| Formula | Space group | Functional | Result |
|---|---|---|---|
| Zn2RhLa2 | C2/m, No. 12 | r2SCAN meta-GGA | elastic constant (C11) 78.5 GPa; elastic constant (C12) 47.7 GPa; elastic constant (C13) 41.7 GPa; elastic constant (C22) 88.5 GPa; elastic constant (C23) 47.0 GPa; elastic constant (C33) 84.8 GPa |
| RuTaTi2 | P4/mmm, No. 123 | r2SCAN meta-GGA | unscreened plasma energy of free electrons 5.08 eV; least unscreened plasma energy over polarisations 3.51 eV; lowest plasmon 11.93 eV; sunlight absorbed by an opaque piece 40 %; daylight through a 10 nm film 17 %; width of hyperbolic range 0.00 eV |